aqueous reaction of HF with Si(NH2)2F–NH2 (a molecular model of silicon nitride) to cleave the Si–N linkage, with 3 extra explicit water molecules and 1 M etchant, via an associative route by LC-ωPBE-D3(BJ)/SMD//B3LYP-D4 (remark: this method missed its lab check; the change with temperature is unreliable; ωB97M-V's Si-N barriers are far below those from measured etch rates) -> log10(k_Eyring/s⁻¹) per bond at 80 °C with 1 mol/L etchant 8.5
aqueous-phase Si-N cleavage by HF + HCl in Si(NHSiH3)3-NH2 (SiN cluster model), associative reaction path, 1 M etchant as a preformed complex, 3 added explicit waters by PBE0-D3(BJ)/SMD//B3LYP-D4 (remark: this method missed its lab check; the change with temperature is unreliable; ωB97M-V's Si-N barriers are far below those from measured etch rates) -> log₁₀(k_TST/s⁻¹) per bond (80 °C, [preassociated etchant] = 1 M) 7.0